{"compound": "orthorhombic Ir2S3", "space_group": "#60", "system": "arsenic incorporated on the sulfur sublattice, defect on 8d at 0.15, 0.11, 0.39, under the growth conditions where it forms most easily", "method": "r2SCAN with HSE06 band edges", "defect formation enthalpy with the Fermi energy at midgap [eV]": 1.09}